Q: What does rev-vdW-DF2 give for the reaction Mo(N(CH3)2)2* + H* → Mo(N(CH3)2)* + HN(CH3)2* on Mo(110) (remark: the saddle is only one stage's, and another may be higher; DFT didn't follow the whole path)?
A: The Mo–N distance in the transition state, breaking bond is 3.04 Å, the nitrogen-hydrogen distance in the activated complex (bond being formed) is 1.04 Å, the imaginary frequency of the transition state (magnitude, rigid slab) is 100 cm^-1, the net Bader charge on the adsorbate in the activated complex is -0.30 e and the zero-point energy correction to the forward activation energy is 0.13 eV.

Task: estimate the rev-vdW-DF2 result for the reaction Mo(NH2)Cl4* → MoCl4* + NH2* on Mo/N-terminated β-Mo2N(001).
Answer: Mo–N distance in the transition state, breaking bond 2.53 Å, imaginary frequency of the transition state (magnitude, rigid slab) 201 cm^-1, net Bader charge on the adsorbate in the activated complex -1.43 e and zero-point energy correction to the forward activation energy -0.03 eV